According to SG4, hexagonal Al$_{3}$Li$_{2}$Sr [#191] has an average volume per atom of 20.1 Å³ per atom.
At the LAK level, trigonal BeHMgSb [#156] shows an average volume per atom of 16.1 Å³ per atom.